Calculated properties

When iron telluride [Fm-3m, no. 225] (on the lattice of GaTe) is calculated with PBEsol+DMFT, the maximum long-time d-shell magnetic moment in the paramagnetic phase is 2.997 Bohr magnetons and the largest instantaneous d-shell magnetic moment is 3.074 Bohr magnetons.